Mg4Ni2PtO8 (C2/m) by r2SCAN+U => net magnetization 0.00 μB per atom
Co2Ga2S5 (C2) by r2SCAN meta-GGA => net magnetization 0.00 μB per atom
ZrCl (P-3m1) by rev-vdW-DF2 => net magnetization 0.00 μB per atom
AlVO4 (P-1) by r2SCAN meta-GGA => net magnetization 0.00 μB per atom
Zr3Ni2CuAl3 (P-62m) by r2SCAN meta-GGA => net magnetization 0.00 μB per atom
NaNbB4 (Immm) by DFT (PBE) => net magnetization 0.00 μB per atom
Cs2Zn2BeSe4 (C222) by r2SCAN+rVV10 => net magnetization 0.00 μB per atom
Cs2FeCrS4 (C2) by r2SCAN meta-GGA (remark: the magnetic order is undecided) => net magnetization 0.00 μB per atom
NaBaP (P-62m) by LAK => net magnetization 0.00 μB per atom
FeVO4 (P-421m) by PBE+U => net magnetization 0.00 μB per atom
Mn2Ni2Al (I4/mmm) by r2SCAN meta-GGA => net magnetization 0.00 μB per atom
Ti3MoSn2B4 (P-6m2) by DFT (PBE) => net magnetization 0.00 μB per atom
Fe2GeN3 (Cc) by r2SCAN meta-GGA => net magnetization 0.00 μB per atom
CoBe3 (Pmmn) by r2SCAN meta-GGA => net magnetization 0.20 μB per atom
Ca2AlVO6 (R-3) by r2SCAN meta-GGA => net magnetization 0.00 μB per atom
K3NBr6 (C2/m) by r2SCAN meta-GGA => net magnetization 0.00 μB per atom
Rb2CaFeF6 (Immm) by r2SCAN+U (remark: the magnetic order is undecided) => net magnetization 0.40 μB per atom
Na2FeO4 (Fd-3m) by r2SCAN meta-GGA => net magnetization 0.00 μB per atom
ScVH4 (P4/mmm) by r2SCAN meta-GGA (remark: the magnetic order is undecided) => net magnetization 0.00 μB per atom
LiNbIrIn (F-43m) by r2SCAN meta-GGA => net magnetization 0.00 μB per atom
Rh6IrB3 (Cmc21) by r2SCAN meta-GGA => net magnetization 0.00 μB per atom
NpTc2Al (Fm-3m) by r2SCAN meta-GGA => net magnetization 0.68 μB per atom
Li2PtGe (F-43m) by r2SCAN meta-GGA => net magnetization 0.00 μB per atom
YZrPd2 (Fm-3m) by DFT (PBE) => net magnetization 0.00 μB per atom
SiAs2 (Pnnm) by r2SCAN+rVV10 => net magnetization 0.00 μB per atom
K3PO4 (Cmc21) by DFT (PBE) => net magnetization 0.00 μB per atom
Yb2ScSi2 (P4/mbm) by r2SCAN meta-GGA (remark: the magnetic order is undecided) => net magnetization 0.00 μB per atom
SrAlSiN3 (Cc) by DFT (PBE) => net magnetization 0.00 μB per atom
LiLaSnP2 (R-3m) by r2SCAN meta-GGA => net magnetization 0.00 μB per atom
TaSbO4 (C2/c) by r2SCAN+D4 => net magnetization 0.00 μB per atom
Ba7O4I6 (P-1) by r2SCAN+rVV10 => net magnetization 0.00 μB per atom
Ba2(SeO3)(SeO4) (Pm) by r2SCANh => net magnetization 0.00 μB per atom